We ran r2SCAN meta-GGA on a Ga atom (bonded to 4 O; to 5 O without the defect; 3.18 Å from the defect) at an O vacancy holding two H (charge +2; as one H on metal and a hydroxyl; the missing O was bonded to 3 Ga; nearest metals Ga at 1.6 Å, Ga at 2.6 Å, Ga at 3.0 Å, Ga at 3.3 Å and Ga at 3.3 Å) in amorphous Ga-Zn-O with Ga:Zn = 5:1 (remark: not checked against measurements; a learned potential made the glass; without the cell's charged background, about 0.2 eV higher per unit of positive charge; with the core hole its sign may differ) and found that its initial-state Ga 1s binding-energy shift (relative to its element's mean in the defect-free film) is 0.25 eV and its initial-state Ga 1s binding-energy shift (relative to the same atom without the defect) is 0.03 eV. We ran TASK on an S vacancy near the interface between amorphous HfO₂ and monolayer WS₂, HfO₂ on top (within 1L WS₂, 1.5 Å away from interface no. 1) (remark: one site in one model; one charge is only metastable; the same calculation in HSE06 missed its lab check) and found that its transition level above valence band of monolayer WS2 (-1/-2) is 2.14 eV. We ran r2SCAN meta-GGA on Cr solute at the Σ5(310)[001] STGB in fcc Ir (Γ = 1/0.94 atoms/nm²) (remark: only its sign was checked against measurements) and found that its Rice-Wang change in the work of separation per solute atom (negative if embrittling) (solute at its most stable site on either fracture surface) is -0.15 eV and its change in the work of separation per area (solute at its most stable site on either fracture surface) is -0.03 J/m². When NH₄⁺-assisted cleavage by F⁻ of the Si–O bond in a Si(OSiH₃)₃-OH cluster representing SiO₂ in water (explicit solvation by 3 extra waters, 1 molar etchant in preassociated form, associative channel) is calculated with r²SCAN-D4/SMD//B3LYP-D4 (remark: this method missed its lab check), the Gibbs energy barrier at 25 °C (largest rise from the reactants or any minimum reached first) is 59.2 kJ/mol and the log10 of the Eyring rate per bond in s⁻¹ (25 °C, 1 mol/L of preassociated etchant) is 2.4. When Rh(acac)3 adsorbed on Rh(211) precovered with 1.1 acac per nm² (1.78 nm² cell, acac: acetylacetonate) is calculated with rev-vdW-DF2, the shortest bond from adsorbate C to surface Rh is 2.14 Å, the shortest bond from adsorbate O to surface Rh is 2.10 Å, the longest C-C bond length within the adsorbate is 1.51 Å, the longest Rh-O bond length within the adsorbate is 2.03 Å and the longest C-O bond length within the adsorbate is 1.38 Å. When the post-reaction complex of the gas-phase protolysis Mo(N(CH₃)₂)4 + HCOOH → Mo(N(CH₃)₂)3(HCOO) + HN(CH₃)₂ (calculated as a singlet) is calculated with ωB97X-D3(BJ), the H-N distance (bond that the reaction forms) is 1.02 Å and the H-N Mayer bond order (bond that the reaction forms) is 0.93. We ran optB86b-vdW on r²SCAN geometries on interstitial Ge in NbSi2 (P6222) (remark: not checked against measurements; it pushes an atom of Si off its site) and found that its solution energy (against bulk Ge) is 3.54 eV. We ran rev-vdW-DF2 on the band of the rock of NH2 bonded to Si (the lower in wavenumber of 2 such; one mode per cell) at the reacting site after the step N-H* + Hf(NMe2)4 → N-Hf(NMe2)3* + HNMe2 on amorphous Si₃N₄ with surface NH₂ (4.3 nm⁻²) and NH (4.3 nm⁻²) (A_cell = 1.2 nm²) (remark: not checked against measurements; one small patch, and a learned potential made the glass; the product may have lower forms) and found that its infrared intensity (per cell, field normal to the surface) is 0.0 km/mol. When a C atom (in C6H18N3Ta; bonded to 3 H and N; one of 6 alike) of the adsorbed product of the step O-H* + O-Ta(NMe2)4* → (O)2Ta(NMe2)3* + HNMe2 (earlier: Ta(NMe2)5 binds at O-H and loses NMe2 as HNMe2) on (0001) face of hexagonal-phase La₂O₃ after hydroxylation, with OH at an areal density of 10.0 nm⁻² (at a coverage of 0.83/nm²) is calculated with r²SCAN on r²SCAN+rVV10 geometries (remark: one of several forms of this termination; the surface is metastable, as it has a lower form; the product may have lower forms), the Bader charge of C (ground state) is 0.35 e and the range of the initial-state C 1s shifts over the like atoms (highest less lowest) is 0.37 eV. We ran RPBE on a single Ag adatom on Zr(0001) (remark: the same calculation in r2SCAN+rVV10 missed its lab check on metal adatoms; the program warned about an electronic state; the slab's magnetism may be an artefact) and found that its adsorption energy from the free atom (negative if bound) is -2.479 eV. When an In atom (bonded to 5 O; 2.83 Å from the defect) at interstitial H (charge +1; as a hydroxyl; nearest metals Ga at 2.5 Å, Zn at 2.6 Å, Ga at 2.7 Å, In at 2.7 Å and In at 2.8 Å) in amorphous mixed oxide of indium, gallium and zinc in the atomic proportions 1:1:2 is calculated with HSE06 on r²SCAN geometries (remark: such values missed their lab check, which had only other elements; a learned potential made the glass; includes a lasting rearrangement of the glass), the quadrupole coupling C_Q of ¹¹⁵In is 236 MHz. When subsurface interstitial O under the Si-terminated C49-TiSi₂(021) surface (axes a < c < b, 1.2 O atoms/nm², most stable site up to 2.37 Å deep) is calculated with rev-vdW-DF2 (remark: the real surface would probably be partly covered by its own adatoms; metastable, as a structure with a displaced host atom lies lower), the height of O above the clean surface's top atoms is -2.45 Å, the distance from O to the nearest Si is 1.77 Å, the distance from O to the nearest Ti is 2.15 Å and the Bader charge of O is -1.64 e. We ran r²SCAN molecular dynamics on one impact of a neutral 25 eV Kr atom on clean Cu(111) (incidence along the surface normal, impact parameters of 0.71 Å and 1.90 Å with respect to two first-layer Cu atoms, surface temperature 0 K, depth counted downward from the top host atom) (remark: one trajectory, not a mean) and found that its distance from the projectile to its nearest atom (at 54.4 fs) is 2.02 Å, its distance from the projectile to its nearest atom (at 95.3 fs) is 2.50 Å, its distance from the projectile to its nearest atom (at 175.7 fs) is 3.15 Å, its distance from the projectile to its nearest atom (at 247.4 fs) is 3.67 Å, its distance from the projectile to its nearest atom (at 285.3 fs) is 4.06 Å and its distance from the projectile to its nearest atom (at 355.7 fs) is 4.40 Å. When an isolated Al₂O₃(001) slab of 6 cation layers built from the θ phase (C2/m) (11.8 × 2.9 × 5.6 Å cell setting, bare surfaces, lateral lattice parameters relaxed, areas from the unrelaxed slab) is calculated with one-shot HSE06 on r²SCAN+rVV10 orbitals and geometries (remark: not checked against measurements), the surface energy (mean of both faces) is 1.9 J/m². When a Ga atom (in C4H10GaO; bonded to O and C, and to 2 O of the surface) of the adsorbed product of the step O-GaEt2* + N2O → O-GaEt(OEt)* + N2 (earlier: GaEt3 binds at O-H and loses Et as C2H6) on hydroxylated β-Ga₂O₃(010) (5.8 terminal OH/nm², 5.8 bridging OH/nm²) (at a coverage of 0.73/nm²) is calculated with r²SCAN ΔSCF on r²SCAN+rVV10 geometries (remark: its lab check passed, but had no case like this; its calibration, in a metal, may not carry over; the product may have lower forms), the core-level Ga 2p3/2 binding energy (from the vacuum level of the adsorbate-free surface, calibrated to one measured line) is 1122.92 eV. When the AbA–BcB stacking of bilayer WSSe with its Se-W-S sheets in Se-to-Se contact (strain: +2% biaxial, stacking order: bottom → top, anions: uppercase) is calculated with r²SCAN+rVV10 (remark: not checked against measurements), the electron transfer from the lower layer to the upper is 1.27 ×10¹² cm⁻². When an O atom (bonded to 2 Ga and 1 Zn at 1.82 to 2.04 Å) in amorphous mixed oxide of indium, gallium and zinc in the atomic proportions 1:3:2 (pristine structure from quench run 8) is calculated with r²SCAN with semicore states (remark: such values missed their lab check; a learned potential made the glass), the quadrupole coupling C_Q of ¹⁷O is 5.63 MHz. When the complex formed by a substitutional Zn dopant and O in an interstitial position (Zn_Si–Oᵢ) in diamond cubic elemental silicon (Fd3̄m) (total magnetic moment 0 μB for q = 0 and 1 μB for q = -1, metastable configuration at q = 0) is calculated with HSE06 hybrid DFT (remark: such barriers missed their lab check, and real ones can be far lower), the Marcus capture barrier (electron capture at charge 0) is 0.00 eV and the Marcus capture barrier (hole capture at charge -1) is 0.11 eV. We ran HSE06 hybrid DFT on interstitial H near the interface of amorphous Al2O3 on bixbyite In2O3(001) (2.1 Å into the amorphous Al2O3 from interface 1, bonded to 1 O at charge +1, bonded to 1 Al at charge -1, Fermi level at the VBM of bixbyite In2O3, against H2 molecules) (remark: one site in one model; not checked against measurements) and found that its formation energy (charge +1) is -3.45 eV and its formation energy (charge -1) is 5.01 eV. When a C atom (in C2H5; bonded to 3 H and C) of reacted GaEt3 (split into C4H10Ga (on Al) and C2H5 (on Al)) on bare Al(111) (coverage 0.91 per nm²) is calculated with RPBE ΔSCF on r²SCAN+rVV10 geometries (remark: not checked against measurements; other products may be lower), the core-level C 1s binding-energy shift (relative to C bonded to 3 H and C in gaseous GaEt3, after adding the adsorbate-free surface's work function) is -1.85 eV. We ran r²SCAN+rVV10 on Y_Mo–V_Te complex in free-standing monolayer 2H-MoTe₂ (remark: not checked against measurements) and found that its formation energy when neutral (from hcp Y, bcc Mo and solid Te) is 1.01 eV. When Si₂Cl₆* → 2 SiCl₃* over Mo-covered, Si-terminated Mo₃Si(110) at an Mo density of 17.7 nm⁻² (lateral cell area: 1.35 nm²) is calculated with RPBE//rev-vdW-DF2 (remark: only an estimate, as no saddle converged; a reactant or product has no intact minimum; the clean surface's value is doubtful; it binds differently on the clean surface), the energy of the transition state less that on the clean surface, both relative to the gas is -1.71 eV. We ran G0W0@ωB97X-D3(BJ)//ωB97X-D3(BJ) on gaseous Mn(CF3)(CO)4 (name: tetracarbonyl(trifluoromethyl)manganese) (remark: not checked against measurements) and found that its binding energy of occupied level 19 (counted from the highest, with levels of like energy grouped) is 35.5 eV, its binding energy of occupied level 20 (counted from the highest, with levels of like energy grouped) is 37.2 eV and its binding energy of occupied level 21 (counted from the highest, with levels of like energy grouped) is 39.5 eV. We ran rev-vdW-DF2//r²SCAN+rVV10 on the ligand transfer Cl* + Hacac → acac* + HCl, which hands acac to a top Pd atom (originally bonded to 4 Cl) on α-PdCl2(110) (1.55 nm² cell) (remark: r2SCAN+rVV10 missed its lab check on barriers; a lower path may exist; the saddle may be that of another motion) and found that its activation barrier (from the adsorbed state) is 2.25 eV, its transition-state energy (relative to the separated reactants) is 1.72 eV and its reverse barrier (from an intermediate) is 0.06 eV. We ran LAK ΔSCF on r²SCAN geometries on a Ga atom (with a share of the trapped electrons; neighbours O at 1.91, 1.92 and 1.95 Å; nearest metal In at 2.66 Å; 1.57 Å from the defect) at an O vacancy holding one H (charge -1; as H on metal; the missing O was bonded to 1 In and 2 Ga; nearest metals Ga at 1.6 Å, In at 1.7 Å, Ga at 2.2 Å, Ga at 3.3 Å and In at 3.4 Å) in amorphous In-Ga oxide (In:Ga = 1:5) (remark: not checked against measurements; a learned potential made the glass; metals trap two of the electrons, and in HSE06 such forms are almost never as stable as charge +1; includes a lasting rearrangement of the glass; without the cell's charged background, about 0.2 eV higher per unit of positive charge) and found that its core-level Ga 2p binding-energy shift (relative to its element's mean in the defect-free film) is -0.49 eV. We ran RPBE//rev-vdW-DF2 on Si3H8 adsorbed on Si-terminated tetragonal WSi2(112) precovered with 6.4 Br per nm² (1.24 nm² cell) (remark: the same calculation in rev-vdW-DF2 missed its lab check on clean surfaces; the surface itself rearranges; the layer has a lower arrangement that the search missed) and found that its adsorption energy (negative if bound) is 0.32 eV and its change in adsorption energy from the clean surface (positive if weaker) is 0.04 eV. We ran HSE06 hybrid DFT on V_O with added H near the a-ZrO₂/a-Al₂O₃ interface (in the amorphous ZrO₂, 5.4 Å away from interface 1) (remark: one site in one model; shallow levels aren't counted; the passivant doesn't stay bonded at the defect; includes a wider rearrangement of the stack; its depth differs with its charge) and found that its stable charge with the Fermi level at the VBM of amorphous ZrO2 is 3 e and its stable charge with the Fermi level at the CBM of amorphous ZrO2 is -1 e. We ran DD-PBE0 on HSE06 geometries on the complex formed by a C substitutional on O and a W substitutional on Hf (C_O–W_Hf) in hafnium zirconate (Pc) (polar orthorhombic phase, Hf and Zr in alternate (001) planes, charge -1, spin 1/2, on the O site with 1 Hf and 2 Zr at a mean 2.11 Å, about C1 symmetry, nucleus: Zr with 6 O at 2.05 to 2.25 Å and 1 C at 2.22 Å, 3.17 Å from the atom with the most spin) (remark: hardly checked against measurements for such a metal; the isotropic part is numerically unsure by about 3 MHz; the isotropic part lacks core polarization) and found that its isotropic ⁹¹Zr hyperfine coupling a is 8.97 MHz. We ran optB88-vdW//rev-vdW-DF2 on the reaction Ni(CH2CHCH2)Cp(g) → Ni(s) + CpH(g) + 1/3 CH3CHCH2(g) + C2H2(g) (remark: this method missed its lab check, putting depositions too far uphill) and found that its electronic reaction energy is 1.54 eV, its reaction free energy with each gas at 1 bar (200 °C) is 0.41 eV, its reaction free energy with each gas at 1 bar (300 °C) is 0.19 eV and its reaction free energy with each gas at 1 bar (400 °C) is -0.02 eV. We ran RPBE on r²SCAN geometries on vacancy-assisted Ti migration in rhodium aluminide (Pm3̄m) (on the Rh sublattice, in a pair with one Rh vacancy) (remark: not checked against measurements; an upper bound; activation energies built on it missed their lab check) and found that its migration barrier (in all three dimensions) is 3.28 eV and its top of the highest hop in which the guest moves (above the lowest guest-vacancy pair) is 2.21 eV. We ran rev-vdW-DF2//r²SCAN+rVV10 on the etch step *RuCl2 + *Cl → RuCl3(g) (the Ru is an adatom, and takes Cl from the terrace) on RuAl(110) with 4.0 Cl per nm² on its terrace (1.00 nm² cell) (remark: not checked against measurements; its electronic state is in doubt; r2SCAN+rVV10's magnetism here may be an artefact) and found that its activation barrier is 0.92 eV and its reverse barrier (from an intermediate) is 0.20 eV. We ran r2SCAN meta-GGA on a Ga self-interstitial (Gaᵢ) in ZB gallium(III) arsenide (ground-state structure at each charge state q) and found that its relaxation volume (charge +1, Fermi level at the valence band top) is 21.0 Å³, its relaxation volume (charge +1, Fermi level at the conduction band bottom) is 38.7 Å³, its slope of the formation energy with tensile biaxial strain in the (001) plane (charge +1, Fermi level at the valence band top) is -109 meV/% and its slope of the formation energy with tensile strain under uniaxial stress along [110] (charge +1, Fermi level at the valence band top) is -53 meV/%.